When Nb at the B position in cubic boron arsenide (space group F-43m) is calculated with DD-RSH-CAM, the distance from the Nb atom to its nearest neighbour, B (charge +1) is 2.16 Å, the displacement of the Nb atom from the lattice site (charge +1) is 2.00 Å, the distance from the Nb atom to its nearest neighbour, B (charge 0) is 2.12 Å, the displacement of the Nb atom from the lattice site (charge 0) is 2.04 Å, the distance from the Nb atom to its nearest neighbour, B (charge -1) is 2.12 Å and the displacement of the Nb atom from the lattice site (charge -1) is 2.03 Å.